First-principles data

compound  space group  system  method  remark  result  measured
Tl3AsSe3  #160  (10-10) in-plane biaxial strain of +1%  DFT (PBE)  -  CBM effective mass 0.40 m0  -
Mg2Cd2SeTe3  #42  (001) in-plane biaxial strain of +2.4%  DFT (PBEsol)  -  strain-induced change in total energy 3.986 meV/atom; avg. in-plane stress (+ = tension) 0.842 GPa  -
Bi3V3N8  #6  -  DFT (PBE)  -  V/N 17.5 Å^3/atom  -
TiS2  #164  -  PW91  -  electronic density of states near the Fermi level (within about 0.2 eV) 0.177 states/eV per atom; average vF 3.337 10⁵ m/s  -
Al3P2As  #119  -  MACE-MPA-0 (machine-learned potential)  -  lowest zone-center optical phonon frequency (negative if imaginary) 116.1 1/cm  -
SnZr2CGe2  #119  (001) in-plane biaxial strain of -4.5%  DFT (PBE)  -  V/N 23.7 Å^3/atom  -
Ruddlesden-Popper Sr2HfO4  -  +1% [100] uniaxial strain  DFT (PBE)  -  strain-induced change in total energy 1.001 meV/atom; uniaxial tensile stress (negative in compression) 2.214 GPa  -
Ba2SrTi3O9  #156  (001) in-plane biaxial strain of +1.5%, no out-of-plane cell relaxation  rigid-ion Morse (force field)  doubtful  strain-induced change in total energy 6.901 meV/atom; avg. in-plane stress (+ = tension) 5.705 GPa  -
Ti3MoSi8  #21  -  DFT-LDA  -  V/N 13.4 Å^3/atom  -
Bi8Se3Te  #156  -  DFT (PBE)  doubtful: it includes the strain energy of another functional's geometry  heat of formation -0.13 eV per atom  -
BaSrPb2O6  #123  -  DFT (PBE)  -  elastic stiffness c44 38.29 GPa; ν (Hill average) 0.274; polycrystalline longitudinal elastic wave velocity vl 4.763 km s⁻¹; polycrystalline shear wave velocity 2.656 km s⁻¹; elastic Debye temperature θD 348.7 K  -
Hf3V2Ga3  #193  -  DFT (PBE)  -  V/N 17.2 Å^3/atom  -
W6CdSnSe6  #174  -  DFT (PBE)  -  ρ 9.864 g/cc; average distance from each atom to its closest neighbor 2.731 Å; lattice parameter a 8.774 Å; c-axis lattice parameter 4.565 Å; mean Sn-site bond distance (CN = 12) 3.397 Å  -
Al7P4As3  #160  29% unlike-species pairs, R3m ordering  PET-OMAD-S (machine-learned potential)  -  energy per atom referenced to the R3m-ordered phase with 43% unlike pairs 0.123 meV/atom  -
Ca2Ti2MnO8  #12  (001) in-plane biaxial strain of +2%  DFT (PBEsol)  -  highest spin moment of any atom 2.376 μ_B; strain-induced change in total energy 5.725 meV/atom; avg. in-plane stress (+ = tension) 3.836 GPa  -
LaFeSi  #129  +1% [110] uniaxial strain  revPBE  -  V/N 20.7 Å^3/atom  -
Cd3Sn5O8  #44  -  MACE-MPA-0 (machine-learned potential)  doubtful: it includes the strain energy of another functional's geometry  heat of formation -1.20 eV per atom  -
In2SeS  #160  +1.5% [0001] uniaxial strain  PET-OMat-S+D3(BJ) (machine-learned potential)  -  V/N 28.1 Å^3/atom  -
YRh3C  Pm-3m  +3% uniaxial strain along [111]  DFT-LDA  -  strain-induced change in total energy 8.888 meV/atom; uniaxial tensile stress (negative in compression) 6.754 GPa  -
InAlP2  #115  (001) in-plane biaxial strain of +2%, no out-of-plane cell relaxation  DFT (PBEsol)  doubtful  static dielectric constant κ 12.7  -
Li3V3S5Se  Cm  -0.75% biaxial strain in the (001) plane  PET-OMAD-S (machine-learned potential)  -  V/N 14.4 Å^3/atom  -
Hf4C3N  #166  (0001) in-plane biaxial strain of -0.5%  PET-OMAD-S (machine-learned potential)  -  strain-induced change in total energy 0.920 meV/atom; avg. in-plane stress (+ = tension) -2.447 GPa  -
Sc5Sn3  #193  -  DFT (PBE)  -  heat of formation -0.68 eV per atom  -
Sn2AsBr  #38  -  rVV10  -  lattice parameter a 4.327 Å; b-axis lattice constant 4.385 Å; c-axis lattice parameter 12.32 Å; ρ 5.573 g/cc; average distance from each atom to its closest neighbor 2.875 Å; smallest first-neighbour distance of tin 2.656 Å  -
Ti2ZrS3Se3  #156  +4.5% [1-100] uniaxial strain  DFT-LDA  doubtful  electronic density of states near the Fermi level (within about 0.2 eV) 0.221 states/eV per atom  -
TiNbMo2  #44  (001) in-plane biaxial strain of +2.4%  DFT-LDA  -  electronic density of states near the Fermi level (within about 0.2 eV) 0.947 states/eV per atom  -
HfNbN2  #12  [100] axis strained by +2.4%, remaining dimensions unchanged  r2SCAN meta-GGA  -  electronic density of states near the Fermi level (within about 0.2 eV) 0.336 states/eV per atom  -
SiC3  #25  at 2 gigapascals  PBE+D3(BJ)  -  electronic density of states near the Fermi level (within about 0.2 eV) 0.051 states/eV per atom  -
BaCdAsF  P4/nmm  +3% uniaxial strain along [001], other dimensions held  DFT (PBEsol)  doubtful  average ε∞ 8.667; directionally averaged long-wavelength refractive index 2.944  -
CaTiO3  #99  in the unit cell of PbTiO3  PBE0  -  calculated band gap Eg 4.44 eV  unstrained CaTiO3 (orthorhombic, Pnma): band gap 3.6 eV
ZrTi2SnS8  #12  -  r²SCAN+rVV10  doubtful: so small a gap may close between the k-points  calculated band gap Eg 0.06 eV  -
CuMgO2  #187  -  MACE-MPA-0 (machine-learned potential)  -  heat of formation -1.68 eV per atom  -